Simulation summary

Formula & Symmetry & System & Method & Remark & Result \\
\hline
HfV2Ga4 & I4/mmm & (101) surface, 16.0 Å film & WC & doubtful: it includes the strain energy of another functional's geometry & γ$_{surf}$ 1.70 J/m² \\
trigonal ordered Sn$_{0.1875}$Si$_{0.3125}$Ge$_{0.5}$ & P3m1 & B$_\text{Si}$ center (site 1 of 5), 1 out of 15 & r²SCAN & - & lattice parameter a 4.020 Å; lattice constant c 26.89 Å; average nearest-neighbor distance at the 4-coordinate dopant site 2.187 Å; ΔV/V (per-atom volumes) -1.802 % \\
monoclinic zirconium titanium tin selenide (Zr$_2$TiSn$_2$Se$_{10}$) & C2/m & 2D slab, number of layers: 1 & PET-OMAD-S (machine-learned potential) & doubtful: it includes the strain energy of another functional's geometry & ΔH$_f$ -0.86 eV atom⁻¹ \\
hexagonal Hf$_2$Fe$_3$Sn intermetallic & P6$_3$/mmc & (10$\bar{1}$0) facet, 8.8 Å thick film & r²SCAN+SOC & - & calculated bandgap energy 0.00 eV \\
monoclinic Ag$_2$InSe$_2$S & Cc & (010) facet, 6.2 Å thick film & r²SCAN+D3(BJ)-ATM & - & workfunction 5.93 eV \\
trigonal scandium zirconium nitride (Sc$_2$ZrN$_3$) & P$\bar{3}$m1 & (10$\bar{1}$0) facet, 11.0 Å thick film & r²SCAN+SOC & - & density of states within about 0.2 eV of the Fermi energy 0.203 states/eV per atom \\
Zr3V2C5 & C2/m & - & EV93 & - & density of states within about 0.4 eV of the Fermi energy 0.413 states/eV per atom \\
BaPdIn & C2/m & (001) surface, 22.8 Å film & HISS & - & density of states within about 0.2 eV of the Fermi energy 0.535 states/eV per atom \\
trigonal InBP$_2$ & P3m1 & (11$\bar{2}$0) facet, 5.4 Å thick film & GGA-PBEsol & - & E$_{vac}$ − E$_{CBM}$ 4.76 eV \\
tetragonal Mg$_6$IrZn intermetallic & I4/mmm & - & GGA-PBEsol & - & density of states within about 0.4 eV of the Fermi energy 0.327 states/eV per atom; Hill-averaged shear modulus G$_H$ 28.88 GPa; aggregate Young's modulus Y (VRH) 74.07 GPa; elastic modulus C$_{11}$ 116.5 GPa; elastic modulus C$_{12}$ 17.76 GPa; elastic modulus C$_{13}$ 49.65 GPa \\
MnRuSe2 & P-4m2 & - & HSE06+D3(BJ) & doubtful & net magnetic moment μ 0.38 μ_B/atom \\
triclinic Sr$_2$HgPBi & P$\bar{1}$ & Sn$_\text{Bi}$ center, 1 out of 6 & HSE & - & calculated energy of the lowest unoccupied state relative to the highest occupied state 0.000 eV \\
orthorhombic La$_4$H$_3$FCl$_8$ & Imm2 & - & SevenNet-0+D3(BJ) (machine-learned potential) & doubtful: it relaxed to a cell whose proportions differ from the given one's by over 8% & bulk modulus K 45 GPa \\
trigonal W$_2$MoS$_5$Te & P3m1 & As$_\text{S}$ center (site 2 of 5), 1 out of 20 & r²SCAN+D3(BJ) & - & ΔE$_{sub}$ 1.92 eV \\
orthorhombic LaNi$_2$GeN & Cmcm & (100) facet, 5.5 Å thick film & HSE & - & workfunction 3.85 eV \\
epsilon-titanium monoxide & - & Ta$_\text{Ti}$ center (6-fold site), 1 out of 18 & r²SCAN & - & ΔE$_{sub}$ 2.46 eV \\
hexagonal ordered Ba$_{0.25}$Ca$_{0.75}$Se & P6$_3$/mmc & neutral V$_\text{Se}$ center (next to 3 Ba and 3 Ca), calculated in a cell of 48 atoms & HSE & doubtful & calculated largest energy gap near the Fermi level 2.001 eV \\
MgZnO2 & P4/nmm & (100) surface, 7.5 Å film & DFT-LDA & - & E$_{vac}$ − E$_{CBM}$ 4.38 eV \\
ZnGa2SnN4 & Pmm2 & neutral N vacancy (next to 2 Ga and 2 Zn), 32-atom cell & r²SCAN & - & average outward movement of the atoms coordinating the defect site 0.031 Å; largest host-atom relaxation distance 0.166 Å \\
orthorhombic cesium rubidium magnesium bromide (CsRb$_2$MgBr$_5$) & Immm & neutral Rb$_\text{Cs}$ center, relative to the pure elements, supercell of 36 atoms & optB88-vdW & doubtful: it includes the strain energy of another functional's geometry & formation energy 0.39 eV \\
rhombohedral Sc$_2$PTe$_2$ & R$\bar{3}$m & - & r²SCAN+SOC & - & density of states within about 0.2 eV of the Fermi energy 0.459 states/eV per atom \\
monoclinic FrRbK$_2$Br$_2$Cl$_2$ & P2/m & - & GGA-PBEsol & doubtful & directional harmonic mean hole mass ⟨1/m$_h$*⟩⁻¹ 1.505 m0 \\
trigonal magnesium lead selenide (MgPb$_2$Se$_3$) & P$\bar{3}$m1 & (10$\bar{1}$0) facet, 3.6 Å thick film & WC & doubtful: it includes the strain energy of another functional's geometry & γ$_{surf}$ 0.60 J/m² \\
orthorhombic Pu (plutonium) & Fddd & (100) facet, 9.6 Å thick film & PBEsol+SOC & - & workfunction 3.33 eV \\
trigonal ordered In$_{0.5}$Ga$_{0.5}$Se & P3m1 & 2D slab, 2-layer-thick film & r²SCAN+D3(BJ) & - & average nearest-neighbour interatomic distance 2.555 Å; thickness between the outermost atoms 13.34 Å; avg. interlayer spacing 8.157 Å \\
rhombohedral NaLi$_4$NBr$_2$ & R$\bar{3}$m & (11$\bar{2}$0) facet, 9.5 Å thick film & MGGAC & - & E$_{vac}$ − E$_{VBM}$ 3.63 eV \\
orthorhombic Y$_4$CSb$_2$ & Fmmm & - & HSE & - & density of states within about 0.4 eV of the Fermi energy 0.629 states/eV per atom \\
tetragonal ordered NbW$_{0.5}$Mo$_{0.5}$ & P4/mmm & (110) facet, 6.8 Å thick film & BEEF-vdW & - & workfunction 4.79 eV \\
TaWCr2 & P4/mmm & - & r²SCAN & - & ΔH$_f$ 0.10 eV atom⁻¹ \\
tetragonal Sc$_4$ZrRh$_5$ intermetallic & P4/mmm & (110) facet, 9.0 Å thick film & HSE & - & density of states within about 0.2 eV of the Fermi energy 0.449 states/eV per atom \\
AlB2-type BaGa$_2$ & P6/mmm & (11$\bar{2}$0) facet, 17.5 Å thick film & vdW-DF-cx & doubtful: it includes the strain energy of another functional's geometry & γ$_{surf}$ 1.03 J/m² \\
tetragonal cobalt nickel palladium antimonide (CoNi$_2$Pd$_4$Sb) & P4/mmm & - & SOGGA11 & - & density of states within about 0.4 eV of the Fermi energy 1.203 states/eV per atom; spin polarization near E$_F$ -54.49 %; largest atomic spin magnetic moment 2.016 μ_B \\